First-principles data

Calculations on gaseous AlCl2(OiPr)⁻ (doublet, anion of: dichloro(isopropoxo)aluminium) with ωB97X-D3(BJ) yield a stockholder (Hirshfeld) charge on Al of 0.16 e, a charge on each chlorine atom by Hirshfeld partitioning of -0.37 e, a net Hirshfeld charge on the OiPr ligand of -0.42 e, an integrated spin density on the Al atom (Hirshfeld partitioning) of 0.79, a spin population (Hirshfeld) of each chlorine atom of 0.08 and a Hirshfeld spin population on the isopropoxide ligand of 0.06.